PET-MAD-S 1.6 (machine-learned potential) gives CdZnS2 (space group P3m1) (+1.5% biaxial strain in the (0001) plane) a strain energy per atom of 3.407 meV atom⁻¹ and a half-trace of the in-plane stress tensor (compression negative) of 1.607 GPa.
MACE-MPA-0+D3(BJ) (machine-learned potential) predicts that CdAl2SiO6 (space group P-3m1) has a bulk modulus B0 of 115 GPa.
PBE gives Cr2RuBC (space group Pnnm) a lattice constant a of 6.992 Å, a lattice constant b of 9.599 Å and a unit-cell edge length c of 2.865 Å.
r²SCAN+D4 predicts that eta2-AlCu has a DOS within ~0.2 eV of EF of 0.192 states/eV per atom.